First-principles data

one H2 molecule on free-standing graphene with a divacancy whose 4 rim atoms are replaced by O
functional: transition-state theory on rev-vdW-DF2 on r2SCAN+rVV10 geometries
remark: not checked against measurements; rough, by a factor of ten or more; no tunnelling
log10(rate/s⁻¹) for single-pore barrier crossing from the gas (p = 1 bar, T = 25 °C): -32.8
log10(rate/s⁻¹) for single-pore barrier crossing from the gas (p = 1 bar, T = 400 °C): -10.8

He/h-BN (one atom on a pristine free-standing monolayer)
functional: transition-state theory on HSE06-D3(BJ) on r2SCAN+rVV10 geometries
remark: not checked against measurements; rough, by a factor of ten or more; no tunnelling
log10(rate/s⁻¹) for single-pore barrier crossing from the gas (p = 1 bar, T = 25 °C): -150.5
log10(rate/s⁻¹) for single-pore barrier crossing from the gas (p = 1 bar, T = 400 °C): -63.1

one H2 molecule on free-standing pristine monolayer InSe
functional: transition-state theory on HSE06-D3(BJ) on r2SCAN+rVV10 geometries
remark: not checked against measurements; rough, by a factor of ten or more; no tunnelling
log10(rate/s⁻¹) for single-pore barrier crossing from the gas (p = 1 bar, T = 25 °C): -21.9
log10(rate/s⁻¹) for single-pore barrier crossing from the gas (p = 1 bar, T = 400 °C): -5.7

one H2 molecule on free-standing monolayer h-BN with a four-atom hole (one N and its three neighbours) whose 6 rim atoms each carry one H
functional: transition-state theory on r2SCAN+rVV10
remark: not checked against measurements; rough, by a factor of ten or more; no tunnelling
log10(rate/s⁻¹) for single-pore barrier crossing from the gas (p = 1 bar, T = 25 °C): -0.2
log10 of the permeation rate prefactor (s⁻¹ per pore, from the gas phase at 1 bar, 25 °C): 6.1
log10(rate/s⁻¹) for single-pore barrier crossing from the gas (p = 1 bar, T = 400 °C): 4.2
log10 of the permeation rate prefactor (s⁻¹ per pore, from the gas phase at 1 bar, 400 °C): 7.0

one CO molecule on free-standing pristine hexagonal bilayer SiO2
functional: transition-state theory on RPBE-D3(0) on r2SCAN+rVV10 geometries
remark: not checked against measurements; rough, by a factor of ten or more; no tunnelling
log10(rate/s⁻¹) for single-pore barrier crossing from the gas (p = 1 bar, T = 25 °C): -12.2
log10(rate/s⁻¹) for single-pore barrier crossing from the gas (p = 1 bar, T = 400 °C): -2.7

one Ne atom on free-standing pristine monolayer 1T-PtSe2
functional: transition-state theory on HSE06-D3(BJ) on r2SCAN+rVV10 geometries
remark: not checked against measurements; bonds of the sheet break open; may not be converged; rough, by a factor of ten or more; no tunnelling
log10(rate/s⁻¹) for single-pore barrier crossing from the gas (p = 1 bar, T = 25 °C): -97.2
log10(rate/s⁻¹) for single-pore barrier crossing from the gas (p = 1 bar, T = 400 °C): -39.5

one Kr atom on free-standing graphene with a six-atom hole (one ring)
functional: transition-state theory on r2SCAN+rVV10
remark: not checked against measurements; rough, by a factor of ten or more; no tunnelling
log10(rate/s⁻¹) for single-pore barrier crossing from the gas (p = 1 bar, T = 25 °C): -1.9
log10 of the permeation rate prefactor (s⁻¹ per pore, from the gas phase at 1 bar, 25 °C): 5.9
log10(rate/s⁻¹) for single-pore barrier crossing from the gas (p = 1 bar, T = 400 °C): 2.6
log10 of the permeation rate prefactor (s⁻¹ per pore, from the gas phase at 1 bar, 400 °C): 6.1

free-standing h-BN monolayer with one B vacancy and one Cl atom on its surface
functional: transition-state theory on HSE06-D3(BJ) on r2SCAN+rVV10 geometries
remark: not checked against measurements; rough, by a factor of ten or more; no tunnelling
common logarithm of the rate per second of passage over the barrier through the sheet, from where it lands, at 25 °C: -27.4
common logarithm of the rate per second of passage over the barrier through the sheet, from where it lands, at 400 °C: -5.3

one argon atom on suspended defect-free graphene
functional: transition-state theory on HSE06-D3(BJ) on r2SCAN+rVV10 geometries
remark: not checked against measurements; bonds of the sheet break open; rough, by a factor of ten or more; no tunnelling
log10(rate/s⁻¹) for single-pore barrier crossing from the gas (p = 1 bar, T = 25 °C): -326.3
log10(rate/s⁻¹) for single-pore barrier crossing from the gas (p = 1 bar, T = 400 °C): -141.4

one hydrogen atom on suspended defect-free graphene
functional: transition-state theory on RPBE-D3(0) on r2SCAN+rVV10 geometries
remark: not checked against measurements; the atom probably desorbs more easily than it passes; rough, by a factor of ten or more; no tunnelling
common logarithm of the rate per second of passage over the barrier through the sheet, from where it lands, at 25 °C: -56.4
common logarithm of the rate per second of passage over the barrier through the sheet, from where it lands, at 400 °C: -17.5

one He atom on free-standing monolayer 1H-MoS2 with two S vacancies, one in each face and as close as they can be
functional: transition-state theory on RPBE-D3(0) on r2SCAN+rVV10 geometries
remark: not checked against measurements; bonds of the sheet break open; rough, by a factor of ten or more; no tunnelling
log10(rate/s⁻¹) for single-pore barrier crossing from the gas (p = 1 bar, T = 25 °C): -65.5
log10(rate/s⁻¹) for single-pore barrier crossing from the gas (p = 1 bar, T = 400 °C): -25.3

one Br atom on free-standing graphene with a single C vacancy
functional: transition-state theory on RPBE-D3(0) on r2SCAN+rVV10 geometries
remark: not checked against measurements; the atom probably desorbs more easily than it passes; rough, by a factor of ten or more; no tunnelling
common logarithm of the rate per second of passage over the barrier through the sheet, from where it lands, at 25 °C: -90.0
common logarithm of the rate per second of passage over the barrier through the sheet, from where it lands, at 400 °C: -33.3

one Kr atom on free-standing monolayer h-BN with a four-atom hole (one N and its three neighbours) whose 6 rim atoms are replaced by O
functional: transition-state theory on r2SCAN+rVV10
remark: not checked against measurements; rough, by a factor of ten or more; no tunnelling
log10(rate/s⁻¹) for single-pore barrier crossing from the gas (p = 1 bar, T = 25 °C): -28.6
log10 of the permeation rate prefactor (s⁻¹ per pore, from the gas phase at 1 bar, 25 °C): 5.4
log10(rate/s⁻¹) for single-pore barrier crossing from the gas (p = 1 bar, T = 400 °C): -9.5
log10 of the permeation rate prefactor (s⁻¹ per pore, from the gas phase at 1 bar, 400 °C): 5.6

one Ar atom on free-standing pristine monolayer InSe
functional: transition-state theory on rev-vdW-DF2 on r2SCAN+rVV10 geometries
remark: not checked against measurements; rough, by a factor of ten or more; no tunnelling
log10(rate/s⁻¹) for single-pore barrier crossing from the gas (p = 1 bar, T = 25 °C): -75.4
log10(rate/s⁻¹) for single-pore barrier crossing from the gas (p = 1 bar, T = 400 °C): -30.2

one Ar atom on free-standing monolayer h-BN with a six-atom hole (one ring) whose 6 rim atoms each carry one H
functional: transition-state theory on RPBE-D3(0) on r2SCAN+rVV10 geometries
remark: not checked against measurements; rough, by a factor of ten or more; no tunnelling
log10(rate/s⁻¹) for single-pore barrier crossing from the gas (p = 1 bar, T = 25 °C): -18.8
log10(rate/s⁻¹) for single-pore barrier crossing from the gas (p = 1 bar, T = 400 °C): -4.9

atomic argon (one atom) on free-standing pristine ML 1H-MoS2
functional: transition-state theory on RPBE-D3(0) on r2SCAN+rVV10 geometries
remark: not checked against measurements; rough, by a factor of ten or more; no tunnelling
log10(rate/s⁻¹) for single-pore barrier crossing from the gas (p = 1 bar, T = 25 °C): -222.8
log10(rate/s⁻¹) for single-pore barrier crossing from the gas (p = 1 bar, T = 400 °C): -95.7